DFT results

HISS run on monoclinic HfO2 (P21/c), Nb on Hf's site next to a vacancy of O, on the O site with 3 Hf neighbours at a mean 2.08 Å, net spin 0 μB at charge +3 and 1 μB at charge +2 (remark: the pair isn't bound at some charges; the host also self-traps holes; such values missed their lab check) finished: vertical emission energy for radiative hole capture at charge state +2 = 2.39 eV, E_abs for hole photoemission to the valence band from q = +3 (vertical) = 4.72 eV